First-principles data

When ScPuS3 (Pnma) is calculated with r2SCAN+rVV10, the density is 5.91 g/cc, the energy relative to the most stable decomposition products is 12 meV per atom and the cohesive energy is 5.60 eV atom⁻¹.